Simulation summary

At the DFT (r2SCAN) level, Al3TaTi2 (Cmmm) shows a V/N of 16 Å^3/atom. At the DFT (PBEsol) level, AlGa3PAs3 (P3m1) (+2% biaxial strain in the (10-10) plane, other dimensions held) shows a mh* (harmonic average over directions) of 0.118 m_e, an E_strained − E_unstrained of 9.142 meV atom⁻¹ and an average in-plane stress (tensile positive) of 3.308 GPa.